Calculated properties

RuGe2, (111) surface slab, ~14 Å thick, outermost Ge replaced by Si by PBEsol → average distance from each atom to its closest neighbor 2.484 angstrom, distance between the outermost atomic planes 11.04 angstrom, shortest interatomic distance between a substituted site and the remainder of the film 2.438 angstrom
TiO2 [P3_221, no. 154] by LDA (remark: doubtful: it includes the strain energy of another functional's geometry) → formation energy per atom -3.18 eV per atom; vs experimental value: TiO2 (phase not stated): formation enthalpy = -939.7 kJ/mol (298.15 K)
Al4N3P [Pm, no. 6], C replacing N (site 1 of 3), at a (001) biaxial strain of +1.5% (ordered structure's axes), site fraction 1/12 by PBE+D3(BJ) (remark: doubtful) → total spin magnetic moment of the cell 0.272 μB, maximum atom-resolved spin moment 0.051 μB
vaesite (NiS2) by PBEsol → a 5.520 angstrom, mass density 4.849 g/cm^3, average distance from each atom to its closest neighbor 2.162 angstrom, minimum nearest-neighbour distance 2.083 angstrom; vs experimental value: a = 5.687 Å, density = 4.45 g/cm³ (pycnometry)